Relaxed structures from a DFT study of interstitial Ru in GaAlSb2 (P-4m2)

They can include metastable forms and reference structures, such as a clean host or a free molecule. Learned potentials proposed many of the starting structures, and made any amorphous part.

A periodic cell (Al12Ga12RuSb24, charge -1, net moment 1 μB), relaxed in HSE06:
49
Lattice="-4.3383 -8.6766 -6.1288 4.3383 -8.6766 6.1288 -8.6766 4.3383 6.1288" pbc="T T T"
Al -6.549 -6.527 -3.075
Al -2.185 -6.523 -3.082
Sb -2.189 -13.003 -1.576
Sb -6.617 -8.703 -1.551
Sb -2.225 -8.723 -1.588
Sb -2.199 -4.351 -1.55
Sb -6.6 -4.351 -1.546
Ga -4.412 -8.7 -0.091
Ga -4.401 -4.347 -0.071
Ga -0.048 -13.05 -0.026
Ga -0.097 -8.658 0.005
Ga -0.036 -4.367 0.012
Ga -8.723 -8.581 0.111
Ga -8.699 -4.474 0.122
Sb -4.377 -6.525 1.405
Sb -0.03 -15.21 1.516
Sb -0.062 -10.868 1.479
Sb -4.391 -10.838 1.482
Sb -8.683 -2.191 1.519
Sb -4.391 -2.217 1.504
Sb -0.003 -2.18 1.512
Sb -0.054 -6.519 1.583
Sb -8.385 -6.534 1.746
Al -10.749 -6.524 2.942
Al -2.241 -10.894 2.997
Al -2.291 -6.514 3.043
Al -2.212 -2.15 2.984
Al -6.529 -10.889 3.052
Al 2.077 -10.86 3.051
Al 2.162 -6.523 3.058
Al -6.541 -2.161 3.07
Al -5.282 -6.51 3.922
Sb -6.471 -13.018 4.624
Sb -2.123 -8.795 4.576
Sb -6.596 -8.73 4.552
Sb 2.163 -8.695 4.592
Sb -6.629 -4.311 4.578
Sb -2.153 -4.235 4.585
Sb -6.518 -0.03 4.638
Ru -3.338 -6.519 5.341
Ga -4.416 -8.775 6.053
Ga 0.007 -8.713 6.136
Ga -4.441 -4.271 6.06
Ga 0.006 -4.339 6.105
Sb -0.049 -6.519 7.631
Sb -4.345 -2.179 7.653
Sb -4.367 -6.523 7.753
Al -2.172 -6.525 9.251
Ga -4.33 -4.36 12.234

A periodic cell (Al12Ga12RuSb24, charge -2), relaxed in HSE06:
49
Lattice="-4.3383 -8.6766 -6.1288 4.3383 -8.6766 6.1288 -8.6766 4.3383 6.1288" pbc="T T T"
Al -6.557 -6.527 -3.084
Sb -2.188 -13.012 -1.584
Sb -6.622 -8.694 -1.557
Sb -2.227 -8.718 -1.603
Sb -2.215 -4.347 -1.55
Sb -6.605 -4.367 -1.542
Ga -4.411 -8.697 -0.098
Ga -4.408 -4.364 -0.058
Ga -0.046 -13.041 -0.029
Ga -0.097 -8.662 0
Ga -0.027 -4.363 -0.005
Ga -8.725 -8.589 0.115
Ga -8.704 -4.471 0.129
Sb -4.366 -6.536 1.408
Sb -0.03 -15.208 1.508
Sb -0.098 -10.868 1.493
Sb -4.393 -10.839 1.479
Sb -8.655 -2.178 1.496
Sb -4.399 -2.218 1.507
Sb -0.026 -2.18 1.516
Sb -0.036 -6.511 1.554
Sb -8.405 -6.537 1.744
Al -10.769 -6.528 2.939
Al -2.271 -10.894 3.035
Al -2.255 -6.5 3.032
Al -10.845 -2.172 3.028
Al -2.234 -2.157 3.008
Al -6.528 -10.872 3.063
Al 2.042 -10.853 3.064
Al -6.54 -2.178 3.089
Al -5.261 -6.516 3.925
Sb -2.072 -8.746 4.498
Sb -2.128 -4.265 4.534
Sb -6.469 -13.018 4.62
Sb -6.569 -8.733 4.592
Sb 2.154 -8.688 4.599
Sb -6.609 -4.32 4.61
Sb -6.504 -0.018 4.623
Ru -3.331 -6.522 5.33
Ga -4.381 -8.699 6.111
Ga -0.008 -8.708 6.13
Ga -4.429 -4.363 6.131
Ga -0.004 -4.337 6.086
Sb -0.068 -6.511 7.625
Sb -4.318 -2.196 7.627
Sb -4.42 -6.531 7.812
Al -2.204 -6.518 9.239
Al -6.495 -2.192 9.163
Ga -4.33 -4.362 12.23

A periodic cell (Al12Ga12RuSb24, charge +4, net moment 2 μB), relaxed in HSE06 with forces of up to 0.16 eV/Å left:
49
Lattice="-4.3383 -8.6766 -6.1288 4.3383 -8.6766 6.1288 -8.6766 4.3383 6.1288" pbc="T T T"
Ru -4.154 -8.648 -3.372
Al -6.546 -6.515 -3.051
Sb -2.198 -12.982 -1.575
Sb -2.197 -4.387 -1.591
Sb -6.405 -8.687 -1.49
Sb -6.45 -4.348 -1.528
Sb -2.217 -8.71 -1.385
Ga -4.321 -13.001 0.01
Ga -8.693 -8.675 0.033
Ga -4.306 -4.365 -0.001
Ga -8.625 -4.337 -0.03
Ga -4.327 -8.698 0.18
Sb -0.039 -2.273 1.448
Sb -0.054 -15.057 1.454
Sb -8.643 -6.483 1.513
Sb -8.667 -2.196 1.517
Sb -4.318 -2.161 1.484
Sb -4.332 -10.907 1.599
Sb 0.01 -10.824 1.573
Sb -4.322 -6.477 1.573
Sb 0.005 -6.517 1.559
Al -10.84 -6.453 2.989
Al -10.849 -2.285 3.004
Al -6.488 -2.182 3.019
Al -6.517 -10.853 3.078
Al -2.161 -10.838 3.093
Al -6.498 -6.509 3.063
Al -2.168 -6.514 3.092
Al -2.218 -2.171 3.075
Sb -6.423 0.013 4.539
Sb -6.458 -13.029 4.605
Sb -6.438 -8.686 4.592
Sb -2.16 -8.683 4.62
Sb 2.186 -8.665 4.602
Sb -6.453 -4.332 4.561
Sb -2.119 -4.338 4.599
Ga -8.653 -8.436 5.942
Ga -8.643 -0.216 5.926
Ga 0.011 -8.669 6.105
Ga -8.535 -4.332 6.132
Ga -4.306 -4.342 6.1
Ga -4.314 -8.674 6.155
Sb -4.311 -6.497 7.635
Sb 0.021 -6.519 7.636
Sb -4.293 -2.192 7.63
Al -6.454 -6.507 9.17
Al -2.159 -6.487 9.153
Al -6.457 -2.151 9.153
Ga -4.296 -4.347 12.168

A periodic cell (Al12Ga12RuSb24, charge -4), relaxed in HSE06:
49
Lattice="-4.3383 -8.6766 -6.1288 4.3383 -8.6766 6.1288 -8.6766 4.3383 6.1288" pbc="T T T"
Al -6.446 -6.512 -3.144
Sb -2.304 -12.914 -1.648
Sb -2.227 -8.543 -1.597
Sb -6.524 -4.352 -1.569
Sb -2.213 -4.325 -1.583
Sb -6.496 -8.663 -1.543
Ga -0.124 -12.978 -0.153
Ga -4.314 -8.718 0.022
Ga -8.67 -8.641 0.019
Ga -4.369 -4.382 0.001
Ga -8.642 -4.153 0.044
Sb 0.029 -15.147 1.351
Sb -0.055 -6.529 1.436
Sb -0.097 -10.861 1.487
Sb -8.603 -6.481 1.544
Sb -4.271 -2.147 1.455
Sb -0.032 -2.146 1.479
Sb -4.429 -10.884 1.568
Sb -4.428 -6.543 1.58
Al -6.576 -1.207 2.337
Sb -8.314 -3.15 2.462
Al -10.673 -2.03 2.809
Al -6.694 -10.77 3.019
Al 2.119 -10.827 3.003
Al -2.188 -6.539 3.035
Al -10.841 -6.373 2.987
Al -2.211 -10.804 3.088
Al -2.172 -2.176 3.078
Al -6.529 -6.607 3.3
Sb 2.098 -8.602 4.447
Sb -6.586 -12.837 4.626
Sb -2.294 -8.65 4.638
Sb -2.264 -4.375 4.606
Sb -6.435 -4.297 4.581
Sb -6.475 0.102 4.622
Sb -6.47 -8.86 4.782
Ga -0.023 -8.681 6.008
Ga 4.214 -8.671 6.036
Ga -8.667 -4.399 6.017
Ga -0.074 -4.355 6.116
Ga -8.706 0.01 6.07
Ga -4.436 -4.542 6.203
Ru -5.781 -10.894 6.592
Ga -4.018 -9.227 6.784
Sb -4.409 -2.218 7.496
Sb -0.04 -6.541 7.646
Sb -4.306 -6.649 7.738
Al -6.546 -2.077 9.068
Al -2.173 -6.383 9.301

A periodic cell (Al12Ga12RuSb24, charge -3, net moment 1 μB), relaxed in HSE06:
49
Lattice="-4.3383 -8.6766 -6.1288 4.3383 -8.6766 6.1288 -8.6766 4.3383 6.1288" pbc="T T T"
Al -2.261 -10.752 -3.073
Al -6.511 -6.415 -3.02
Sb -2.231 -4.664 -1.751
Sb -2.205 -12.971 -1.576
Sb -6.454 -8.606 -1.509
Sb -2.185 -8.672 -1.417
Sb -6.546 -4.31 -1.408
Ga -0.194 -4.341 -0.095
Ga -4.225 -4.25 -0.064
Ga -4.327 -12.975 0.033
Ga -0.055 -12.916 -0.007
Ga -8.636 -8.655 0.023
Ga -4.315 -8.593 0.098
Ga -0.019 -8.638 0.09
Ga -8.656 -4.238 0.213
Ru -10.822 -5.307 0.796
Sb -0.053 -15.041 1.541
Sb 0.009 -6.44 1.534
Sb -0.114 -2.247 1.477
Sb -4.359 -10.793 1.578
Sb 0.001 -10.814 1.588
Sb -4.332 -6.38 1.565
Sb -4.337 -2.147 1.583
Sb -8.638 -1.983 1.641
Sb -8.64 -6.634 1.666
Al -10.852 -3.401 2.196
Al -2.186 -10.839 3.134
Al -6.538 -10.734 3.103
Al -2.148 -6.457 3.09
Al 2.163 -6.523 3.097
Al -6.481 -6.377 3.125
Al -2.142 -2.093 3.1
Al 2.153 -10.98 3.185
Al -6.486 -2.019 3.157
Sb -6.374 -12.935 4.451
Sb 2.25 -8.722 4.592
Sb -6.505 -8.57 4.639
Sb -2.112 -8.632 4.629
Sb -2.178 -4.284 4.636
Sb -6.521 -4.228 4.662
Sb -6.532 0.139 4.703
Ga -4.308 -8.615 6.148
Ga -8.597 -12.897 6.153
Ga 0.098 -8.665 6.155
Ga -4.342 -4.325 6.189
Sb -4.385 -6.486 7.694
Sb 0.005 -6.485 7.671
Sb -4.347 -2.15 7.666
Al -2.182 -6.449 9.181

A periodic cell (Al12Ga12RuSb24, charge +3, net moment 3 μB), relaxed in HSE06 with forces of up to 0.12 eV/Å left:
49
Lattice="-4.3383 -8.6766 -6.1288 4.3383 -8.6766 6.1288 -8.6766 4.3383 6.1288" pbc="T T T"
Ru -4.32 -8.637 -3.133
Al -6.475 -6.497 -3.076
Sb -2.188 -13.012 -1.562
Sb -2.198 -4.349 -1.561
Sb -6.506 -8.672 -1.477
Sb -2.116 -8.689 -1.486
Sb -6.464 -4.345 -1.536
Ga -4.315 -13.03 0.01
Ga -8.644 -4.334 -0.039
Ga -4.322 -4.323 0.008
Ga -4.309 -8.685 0.078
Sb 0.017 -15.118 1.413
Sb -0.004 -2.216 1.443
Sb -4.307 -10.878 1.53
Sb -8.654 -6.473 1.514
Sb -4.317 -6.484 1.522
Sb -8.666 -2.19 1.504
Sb -4.314 -2.151 1.515
Sb 0.015 -10.851 1.563
Sb 0.012 -6.501 1.562
Al -6.486 -10.849 3.047
Al -10.837 -6.511 3.027
Al -6.489 -6.53 3.048
Al -10.832 -2.188 3.034
Al -6.497 -2.187 3.03
Al -2.161 -10.838 3.079
Al -2.17 -6.517 3.078
Al -2.165 -2.185 3.064
Sb -6.483 0.006 4.531
Sb -6.464 -13.018 4.576
Sb -6.444 -8.693 4.574
Sb -2.153 -8.679 4.606
Sb 2.158 -8.682 4.579
Sb -6.452 -4.348 4.553
Sb -2.125 -4.34 4.598
Ga -8.65 -8.504 5.972
Ga -8.667 -0.152 5.99
Ga -4.309 -8.683 6.136
Ga 0.008 -8.674 6.116
Ga -4.301 -4.359 6.1
Ga -8.489 -4.338 6.201
Ga -4.462 -0.004 6.211
Sb -4.299 -6.512 7.627
Sb 0.045 -6.523 7.644
Sb -4.298 -2.205 7.632
Al -6.444 -6.51 9.167
Al -2.139 -6.489 9.152
Al -6.455 -2.172 9.172
Ga -4.317 -4.346 12.151

A periodic cell (Al12Ga12RuSb24, charge +2), relaxed in DD-RSH-CAM with forces of up to 0.12 eV/Å left:
49
Lattice="-4.3383 -8.6766 -6.1288 4.3383 -8.6766 6.1288 -8.6766 4.3383 6.1288" pbc="T T T"
Al -6.503 -6.567 -3.054
Al -2.19 -10.874 -2.988
Sb -2.197 -8.64 -1.558
Sb -6.468 -4.353 -1.592
Sb -2.184 -13.042 -1.487
Sb -6.584 -8.671 -1.485
Sb -2.172 -4.283 -1.512
Ga -8.625 -4.364 -0.074
Ga -4.409 -8.692 0.003
Ga -4.346 -4.351 0.013
Sb -4.36 -10.853 1.541
Sb -0.025 -10.853 1.53
Sb -8.758 -6.477 1.544
Sb -4.367 -6.52 1.522
Sb -0.051 -6.508 1.529
Sb -8.701 -2.222 1.507
Sb -4.347 -2.183 1.531
Sb 0.06 -15.218 1.559
Ru -10.858 -4.351 1.56
Sb 0.008 -2.114 1.564
Al -6.514 -10.824 3.102
Al -2.193 -10.827 3.06
Al 2.158 -10.821 3.052
Al -6.535 -6.465 3.06
Al -2.212 -6.518 3.078
Al 2.127 -6.494 3.059
Al -6.509 -2.237 3.079
Al -10.81 -2.113 3.11
Al -2.204 -2.14 3.115
Sb -6.566 -13.023 4.646
Sb -2.208 -8.684 4.61
Sb 2.065 -8.659 4.59
Sb -6.532 -8.645 4.571
Sb -6.475 -4.354 4.632
Sb -2.16 -4.342 4.587
Sb -6.544 -0.046 4.577
Ga -8.654 -8.68 6.12
Ga -4.391 -8.66 6.119
Ga 4.221 -8.674 6.091
Ga -8.652 -4.347 6.115
Ga -8.669 0.01 6.134
Ga -0.071 -8.675 6.17
Ga -4.296 -4.34 6.155
Ga -0.025 -4.342 6.156
Ga -4.43 -0.028 6.151
Sb -4.324 -6.511 7.694
Sb 0.002 -6.504 7.683
Sb -4.355 -2.18 7.708
Al -2.154 -6.542 9.233

A periodic cell (Al12Ga12RuSb24, charge +1, net moment 1 μB), relaxed in DD-RSH-CAM:
49
Lattice="-4.3383 -8.6766 -6.1288 4.3383 -8.6766 6.1288 -8.6766 4.3383 6.1288" pbc="T T T"
Al -2.195 -10.82 -2.967
Al -6.498 -6.553 -3.047
Al -2.153 -6.53 -2.985
Sb -6.487 -4.354 -1.554
Sb -2.168 -13.025 -1.494
Sb -6.559 -8.665 -1.475
Sb -2.164 -4.328 -1.501
Sb -2.193 -8.669 -1.437
Ga -8.703 -4.358 -0.101
Ga -4.341 -4.345 0.022
Ga 0.014 -4.323 0.021
Ga -4.397 -8.673 0.055
Ga 0.009 -8.673 0.061
Sb -4.346 -10.854 1.544
Sb -8.772 -6.476 1.534
Ru -10.871 -4.346 1.548
Sb -8.732 -2.218 1.508
Sb -4.352 -2.177 1.546
Sb 0.051 -15.213 1.564
Sb 0.001 -10.866 1.563
Sb -4.384 -6.497 1.56
Sb -0.028 -6.489 1.572
Sb 0.013 -2.12 1.572
Al -6.535 -10.819 3.03
Al 2.179 -10.856 3.077
Al -2.182 -10.843 3.075
Al -6.569 -6.454 3.068
Al -2.211 -6.505 3.091
Al 2.147 -6.499 3.089
Al -6.541 -2.225 3.065
Al -2.194 -2.129 3.111
Sb -6.541 -13.023 4.501
Sb -6.545 -8.66 4.546
Sb -2.19 -8.686 4.607
Sb 2.131 -8.682 4.6
Sb -6.525 -4.339 4.634
Sb -2.166 -4.328 4.596
Sb -6.557 -0.023 4.552
Ga -8.651 -8.683 6.135
Ga -4.397 -8.688 6.091
Ga -4.331 -4.34 6.134
Ga -0.01 -4.341 6.147
Ga -4.435 -0.001 6.124
Ga -0.029 -8.687 6.151
Sb -4.35 -6.531 7.645
Sb 0.021 -6.517 7.66
Sb -4.382 -2.166 7.661
Al -2.169 -6.548 9.152
Ga -4.349 -4.335 12.199

A periodic cell (Al12Ga12RuSb24, net moment 2 μB), relaxed in DD-RSH-CAM with forces of up to 0.12 eV/Å left:
49
Lattice="-4.3383 -8.6766 -6.1288 4.3383 -8.6766 6.1288 -8.6766 4.3383 6.1288" pbc="T T T"
Al -6.518 -6.513 -3.052
Sb -2.167 -12.997 -1.543
Sb -6.513 -8.677 -1.531
Sb -2.162 -8.673 -1.52
Sb -2.167 -4.357 -1.544
Sb -6.509 -4.338 -1.532
Ga -4.331 -13.014 0.001
Ga -4.345 -8.68 0.001
Ga -8.681 -4.345 -0.005
Ga -4.33 -4.344 0
Sb -0.016 -15.156 1.537
Sb -4.335 -10.846 1.533
Sb 0.007 -10.845 1.537
Sb -8.668 -6.534 1.533
Sb -4.333 -6.509 1.532
Sb 0.012 -6.502 1.533
Ru -10.867 -4.345 1.511
Sb -8.668 -2.157 1.529
Sb -4.333 -2.177 1.531
Sb -0.012 -2.184 1.536
Al -6.505 -10.838 3.062
Al -2.168 -10.842 3.069
Al -10.845 -6.488 3.057
Al -6.499 -6.497 3.067
Al -2.161 -6.506 3.063
Al 2.176 -6.498 3.073
Al -10.847 -2.188 3.052
Al -6.501 -2.193 3.067
Al -2.172 -2.162 3.078
Sb -6.519 -13.022 4.556
Sb -6.512 -8.673 4.579
Sb -2.163 -8.673 4.593
Sb 2.167 -8.68 4.59
Sb -6.492 -4.344 4.604
Sb -2.163 -4.339 4.591
Sb -6.508 -0.018 4.577
Ga -8.673 -8.661 6.116
Ga -4.347 -8.677 6.111
Ga 0.001 -8.681 6.135
Ga 4.328 -8.67 6.132
Ga -8.656 -4.335 6.14
Ga -4.323 -4.349 6.141
Ga -8.671 -0.003 6.116
Ga -4.353 -0.015 6.12
Sb -4.335 -6.525 7.659
Sb 0.001 -6.51 7.657
Sb -4.338 -2.174 7.66
Al -6.5 -6.52 9.198
Al -2.165 -6.529 9.189

A periodic cell (Al12Ga12RuSb24, charge -1, net moment 1 μB), relaxed in DD-RSH-CAM with forces of up to 0.15 eV/Å left:
49
Lattice="-4.3383 -8.6766 -6.1288 4.3383 -8.6766 6.1288 -8.6766 4.3383 6.1288" pbc="T T T"
Al -6.546 -6.526 -3.074
Al -2.191 -6.525 -3.083
Sb -2.196 -13.008 -1.581
Sb -6.619 -8.703 -1.56
Sb -2.225 -8.719 -1.591
Sb -6.598 -4.35 -1.552
Sb -2.2 -4.354 -1.56
Ga -4.413 -8.703 -0.091
Ga -4.399 -4.344 -0.071
Ga -0.05 -13.046 -0.027
Ga -0.097 -8.664 0.008
Ga -0.041 -4.365 0.012
Ga -8.72 -8.583 0.116
Ga -8.696 -4.471 0.125
Sb -4.374 -6.526 1.409
Sb -0.034 -15.208 1.517
Sb -0.059 -10.872 1.492
Sb -4.394 -10.839 1.486
Sb -8.684 -2.19 1.534
Sb -4.391 -2.213 1.509
Sb 0.009 -2.18 1.521
Sb -0.054 -6.519 1.585
Sb -8.383 -6.532 1.753
Al -2.244 -10.898 2.996
Al -10.745 -6.524 2.951
Al -2.286 -6.514 3.043
Al -2.208 -2.147 2.981
Al -6.525 -10.894 3.057
Al 2.084 -10.86 3.051
Al 2.159 -6.523 3.058
Al -6.538 -2.156 3.075
Al -5.269 -6.51 3.93
Sb -6.597 -8.726 4.541
Sb -6.475 -13.03 4.623
Sb -2.134 -8.798 4.569
Sb 2.162 -8.694 4.583
Sb -6.629 -4.314 4.57
Sb -2.16 -4.233 4.574
Sb -6.519 -0.017 4.638
Ru -3.323 -6.518 5.337
Ga -4.42 -8.781 6.056
Ga 0.002 -8.711 6.131
Ga -4.44 -4.263 6.063
Ga -0.001 -4.341 6.106
Ga -8.673 4.315 6.108
Sb -0.044 -6.521 7.637
Sb -4.371 -6.524 7.736
Sb -4.344 -2.181 7.668
Al -2.18 -6.525 9.237

A periodic cell (Al12Ga12RuSb24, charge -2), relaxed in DD-RSH-CAM with forces of up to 0.10 eV/Å left:
49
Lattice="-4.3383 -8.6766 -6.1288 4.3383 -8.6766 6.1288 -8.6766 4.3383 6.1288" pbc="T T T"
Al -6.556 -6.527 -3.084
Sb -2.19 -13.008 -1.594
Sb -6.63 -8.693 -1.561
Sb -2.226 -8.721 -1.612
Sb -2.215 -4.347 -1.557
Sb -6.611 -4.368 -1.546
Ga -4.413 -8.698 -0.103
Ga -4.41 -4.364 -0.06
Ga -0.047 -13.04 -0.03
Ga -0.099 -8.663 0.001
Ga -0.026 -4.363 -0.006
Ga -8.725 -8.58 0.126
Ga -8.703 -4.482 0.14
Sb -4.375 -6.537 1.411
Sb -0.029 -15.208 1.513
Sb -0.1 -10.868 1.502
Sb -4.395 -10.839 1.483
Sb -8.655 -2.178 1.497
Sb -4.403 -2.218 1.512
Sb -0.027 -2.182 1.525
Sb -0.036 -6.51 1.562
Sb -8.376 -6.537 1.776
Al -10.76 -6.528 2.931
Al -2.274 -10.894 3.038
Al -2.258 -6.499 3.03
Al -10.843 -2.173 3.027
Al -2.238 -2.157 3.009
Al -6.529 -10.873 3.063
Al 2.047 -10.853 3.06
Al -6.543 -2.178 3.089
Al -5.252 -6.516 3.931
Sb -2.077 -8.741 4.493
Sb -2.133 -4.268 4.531
Sb -6.465 -13.017 4.618
Sb -6.574 -8.729 4.579
Sb 2.153 -8.688 4.593
Sb -6.614 -4.326 4.598
Sb -6.5 -0.018 4.619
Ru -3.322 -6.521 5.328
Ga -4.381 -8.697 6.105
Ga -0.011 -8.707 6.132
Ga -4.43 -4.365 6.125
Ga -0.005 -4.338 6.087
Sb -0.069 -6.511 7.634
Sb -4.317 -2.196 7.629
Sb -4.415 -6.531 7.806
Al -2.206 -6.517 9.239
Al -6.493 -2.191 9.162
Ga -4.329 -4.364 12.23

A periodic cell (Al12Ga12RuSb24, charge +4, net moment 2 μB), relaxed in DD-RSH-CAM with forces of up to 0.19 eV/Å left:
49
Lattice="-4.3383 -8.6766 -6.1288 4.3383 -8.6766 6.1288 -8.6766 4.3383 6.1288" pbc="T T T"
Ru -4.159 -8.652 -3.341
Al -6.531 -6.512 -3.058
Sb -2.195 -12.984 -1.577
Sb -2.19 -4.39 -1.598
Sb -6.461 -8.684 -1.481
Sb -6.452 -4.346 -1.533
Sb -2.156 -8.709 -1.387
Ga -4.319 -13.004 0.011
Ga -8.701 -8.674 0.041
Ga -4.302 -4.363 -0.006
Ga -8.627 -4.34 -0.029
Ga -4.327 -8.697 0.131
Sb -0.049 -15.046 1.436
Sb -0.036 -2.292 1.438
Sb -8.656 -6.484 1.531
Sb -8.673 -2.194 1.529
Sb -4.313 -2.166 1.495
Sb -4.328 -10.894 1.592
Sb 0.012 -10.825 1.581
Sb -4.32 -6.486 1.564
Sb 0.007 -6.506 1.569
Al -10.852 -6.465 3.002
Al -10.862 -2.27 3.007
Al -6.487 -2.185 3.012
Al -6.514 -10.852 3.074
Al -2.164 -10.838 3.091
Al -6.498 -6.507 3.054
Al -2.173 -6.511 3.088
Al -2.203 -2.174 3.071
Sb -6.423 0.005 4.531
Sb -6.46 -13.026 4.599
Sb -6.434 -8.681 4.581
Sb -2.159 -8.678 4.616
Sb 2.18 -8.67 4.586
Sb -6.446 -4.334 4.557
Sb -2.119 -4.336 4.597
Ga -8.653 -8.452 5.949
Ga -8.642 -0.199 5.93
Ga 0.01 -8.673 6.106
Ga -8.524 -4.326 6.149
Ga -4.305 -4.339 6.101
Ga -4.317 -8.677 6.156
Sb -4.31 -6.494 7.647
Sb 0.026 -6.517 7.647
Sb -4.298 -2.191 7.647
Al -6.459 -6.515 9.172
Al -2.155 -6.49 9.154
Al -6.464 -2.153 9.161
Ga -4.309 -4.346 12.166

A periodic cell (Al12Ga12RuSb24, charge +4, net moment 4 μB), relaxed in DD-RSH-CAM:
49
Lattice="-4.3383 -8.6766 -6.1288 4.3383 -8.6766 6.1288 -8.6766 4.3383 6.1288" pbc="T T T"
Ru -4.323 -8.665 -3.097
Al -6.497 -6.47 -3.086
Sb -2.179 -13.023 -1.56
Sb -6.534 -8.666 -1.48
Sb -2.09 -8.68 -1.49
Sb -6.476 -4.333 -1.527
Sb -2.198 -4.339 -1.542
Ga -4.314 -13.025 -0.009
Ga -4.309 -8.68 0.046
Ga -8.653 -4.329 -0.038
Ga -4.331 -4.327 0.006
Sb 0.017 -15.121 1.454
Sb -4.309 -10.871 1.524
Sb -8.649 -6.473 1.527
Sb -4.316 -6.493 1.53
Sb -8.658 -2.186 1.523
Sb 0.008 -2.222 1.457
Sb -4.319 -2.147 1.527
Sb 0.014 -10.865 1.585
Sb 0.014 -6.503 1.575
Al -6.479 -10.846 3.029
Al -10.82 -6.525 3.026
Al -6.484 -6.536 3.04
Al -10.816 -2.157 3.031
Al -6.49 -2.186 3.031
Al -2.167 -2.196 3.048
Al -2.171 -10.836 3.065
Al -2.168 -6.517 3.064
Sb -6.479 0.014 4.531
Sb -6.466 -13.011 4.572
Sb -6.439 -8.7 4.578
Sb -2.153 -8.68 4.601
Sb 2.156 -8.68 4.578
Sb -6.456 -4.356 4.552
Sb -2.128 -4.343 4.593
Ga -8.643 -8.513 5.971
Ga -8.658 -0.158 5.983
Ga -4.302 -8.68 6.129
Ga 0.007 -8.674 6.106
Ga -4.303 -4.362 6.087
Ga -8.494 -4.348 6.197
Ga -4.464 -0.009 6.212
Sb -4.307 -6.508 7.642
Sb 0.034 -6.519 7.648
Sb -4.297 -2.214 7.644
Al -2.144 -6.482 9.142
Al -6.449 -6.512 9.168
Al -6.452 -2.175 9.163
Ga -4.319 -4.338 12.13

A periodic cell (Al12Ga12RuSb24, charge -4), relaxed in DD-RSH-CAM with forces of up to 0.11 eV/Å left:
49
Lattice="-4.3383 -8.6766 -6.1288 4.3383 -8.6766 6.1288 -8.6766 4.3383 6.1288" pbc="T T T"
Al -6.453 -6.512 -3.145
Sb -2.301 -12.912 -1.654
Sb -2.227 -8.533 -1.608
Sb -6.526 -4.35 -1.577
Sb -2.215 -4.324 -1.591
Sb -6.493 -8.66 -1.547
Ga -0.114 -12.978 -0.156
Ga -4.31 -8.721 0.024
Ga -8.664 -8.639 0.023
Ga -4.371 -4.388 0.001
Ga -8.646 -4.147 0.04
Sb 0.023 -15.146 1.363
Sb -0.058 -6.534 1.44
Sb -0.099 -10.86 1.491
Sb -8.597 -6.471 1.548
Sb -4.268 -2.154 1.464
Sb -0.03 -2.149 1.487
Sb -4.431 -10.886 1.578
Sb -4.436 -6.547 1.589
Al -6.57 -1.201 2.334
Sb -8.318 -3.142 2.462
Al -10.679 -2.023 2.802
Al -6.693 -10.766 3.025
Al 2.118 -10.824 3.002
Al -2.192 -6.54 3.034
Al -10.836 -6.369 2.987
Al -2.213 -10.8 3.089
Al -2.17 -2.176 3.082
Al -6.531 -6.605 3.308
Sb 2.099 -8.598 4.441
Sb -6.578 -12.839 4.622
Sb -2.306 -8.647 4.638
Sb -2.265 -4.376 4.602
Sb -6.428 -4.282 4.566
Sb -6.472 0.1 4.622
Sb -6.449 -8.855 4.783
Ga -0.026 -8.686 6.009
Ga 4.217 -8.671 6.039
Ga -8.662 -4.401 6.009
Ga -0.073 -4.358 6.118
Ga -8.707 0.007 6.07
Ga -4.437 -4.553 6.202
Ru -5.792 -10.898 6.593
Ga -4.028 -9.237 6.777
Sb -4.406 -2.225 7.498
Sb -4.307 -6.666 7.742
Sb -0.048 -6.547 7.652
Al -6.545 -2.074 9.064
Al -2.176 -6.385 9.303

A periodic cell (Al12Ga12RuSb24, charge -3, net moment 1 μB), relaxed in DD-RSH-CAM with forces of up to 0.11 eV/Å left:
49
Lattice="-4.3383 -8.6766 -6.1288 4.3383 -8.6766 6.1288 -8.6766 4.3383 6.1288" pbc="T T T"
Al -2.264 -10.751 -3.074
Al -6.511 -6.411 -3.018
Sb -2.231 -4.693 -1.779
Sb -2.208 -12.973 -1.585
Sb -6.452 -8.602 -1.514
Sb -2.186 -8.667 -1.424
Sb -6.546 -4.307 -1.41
Ga -0.205 -4.334 -0.104
Ga -4.215 -4.248 -0.074
Ga -4.327 -12.976 0.034
Ga -0.057 -12.918 -0.008
Ga -8.635 -8.65 0.021
Ga -4.314 -8.59 0.102
Ga -0.018 -8.635 0.092
Ga -8.656 -4.238 0.221
Ru -10.821 -5.323 0.791
Sb 0.009 -6.43 1.536
Sb -0.116 -2.239 1.481
Sb -0.048 -15.04 1.555
Sb -4.36 -10.794 1.584
Sb 0.003 -10.816 1.596
Sb -4.33 -6.372 1.569
Sb -4.341 -2.15 1.587
Sb -8.641 -6.626 1.674
Sb -8.648 -1.979 1.659
Al -10.853 -3.416 2.187
Al -2.186 -10.841 3.133
Al -6.538 -10.736 3.107
Al -2.147 -6.457 3.089
Al 2.162 -6.525 3.097
Al -6.478 -6.373 3.125
Al -2.146 -2.091 3.1
Al 2.152 -10.99 3.193
Al -6.486 -2.017 3.158
Sb -6.368 -12.936 4.457
Sb 2.255 -8.726 4.584
Sb -6.504 -8.568 4.633
Sb -2.109 -8.633 4.623
Sb -2.177 -4.283 4.628
Sb -6.521 -4.224 4.656
Sb -6.535 0.142 4.7
Ga -4.305 -8.617 6.148
Ga -8.593 -12.897 6.154
Ga 0.103 -8.666 6.155
Ga -4.341 -4.325 6.189
Sb -4.39 -6.487 7.703
Sb 0.004 -6.485 7.679
Sb -4.347 -2.147 7.672
Al -2.184 -6.447 9.182
